Computed values

tetragonal AgZnCdAlS₄ in #82
functional: LDA
volume: 20.5 A^3/atom